{"compound": "CdAl2SiP4", "space_group": "I-42m", "method": "DFT-HSE06", "computed minimum direct band gap [eV]": 2.33, "computed Eg^SOC [eV]": 2.31}
{"compound": "NaCa2Y2AsS4", "space_group": "C2/m", "method": "r2SCAN+rVV10", "computed minimum direct band gap [eV]": 1.61}
{"compound": "Ca6GeO8", "space_group": "Fm-3m", "method": "DFT-HSE06", "computed minimum direct band gap [eV]": 4.38}
{"compound": "Cs2HgCd2Te3S", "space_group": "C2", "method": "DFT-HSE06", "computed minimum direct band gap [eV]": 2.22, "computed Eg^SOC [eV]": 2.01}